Computed values

ordered In0.5Ga0.5As0.5P0.5 in P3m1, (11-20)-oriented surface, d_slab = 6.2 Å
functional: PBE0@PBE
calculated direct band gap: 2.637 eV

Na3HF2 in C2/m, (001)-oriented surface, d_slab = 12.7 Å
functional: GGA-PBE
surface energy γ: 0.35 J m⁻²